CdZnTe₂ [R3m], mobile holes (h⁺)
functional: r2SCAN with spin–orbit coupling
Seebeck coefficient S at T = 300 K and doping concentration 1e+18 cm⁻³: 384 uV/K
Seebeck coefficient S at T = 300 K and doping concentration 1e+19 cm⁻³: 207 uV/K
Seebeck coefficient S at T = 300 K and doping concentration 1e+20 cm⁻³: 102 uV/K
Seebeck coefficient S at T = 300 K and doping concentration 1e+21 cm⁻³: 29 uV/K

La2CuFeO6 [R-3], at 300 K
functional: r2SCAN+U
phonon frequency at 50% of cumulative κ_lat (grain size 100 nm): 142 cm-1
phonon frequency at 90% of cumulative κ_lat (grain size 100 nm): 464 cm-1